First-principles data

At the the Bethe-Salpeter equation for an X-ray absorption spectrum (on r2SCAN's bands) level, TiSrN2 (P4/nmm, no. 129) (remark: at one of N's 2 sites) shows a BSE absorption cross-section at the first N K-edge peak of 2.15 Mb.

At the the Bethe-Salpeter equation for an X-ray absorption spectrum (on r2SCAN's bands) level, WYN3 (C2/c, no. 15) (remark: at one of N's 3 sites) shows a BSE absorption cross-section at the first N K-edge peak of 1.97 Mb.